| Compound | Symmetry | Case | Theory | Remark | Specific surface energy [J/m2] |
|---|---|---|---|---|---|
| orthorhombic Sr2ZnSbP | Cmc2_1, no. 36 | (130) surface | DFT (r2SCAN) | - | 0.67 |
| Cs5Te3 | I4/m | (001) surface | DFT (r2SCAN) | may be polar | 0.21 |
| cubic VFe | Fd-3m, no. 227 | (100) surface | DFT (r2SCAN) | - | 2.50 |
| trigonal ScCu2P2 | P-3m1, no. 164 | (0001) surface | DFT (r2SCAN) | - | 0.80 |
| La2Cu2Sn | Cmmm | (111) surface | DFT (r2SCAN) | - | 0.87 |
| hexagonal ScFeGe | P-62m, no. 189 | (21-31) surface | DFT (r2SCAN) | - | 1.65 |
| tetragonal SrTi2Nb2O6 | P4/mmm, no. 123 | (100) surface | DFT (r2SCAN) | - | 1.31 |
| orthorhombic Cs2Te3 | Pnma, no. 62 | (001) surface | DFT (r2SCAN) | - | 0.14 |
| double perovskite LiSr2ReO6 | I4/m, no. 87 | (213) surface | r²SCAN+rVV10 | - | 1.04 |
| tetragonal In4PbBi3 | I4/mcm, no. 140 | (213) surface | DFT (r2SCAN) | - | 0.31 |
| tetragonal AgInSnSe4 | I-4, no. 82 | (103) surface | r²SCAN+rVV10 | - | 0.57 |
| rhombohedral Hf3Co8Cu | R3m, no. 160 | (10-14) surface | DFT (r2SCAN) | - | 2.49 |